Computed values

formula & space group & functional & elastic shear modulus [GPa] & elastic modulus [GPa] \\
\hline
K4BaO(CN2)2 & C2/m & r2SCAN meta-GGA & 17 & 44 \\
Cu7RuV8O32 & C2/m & r2SCAN+U+rVV10 & 54 & 139 \\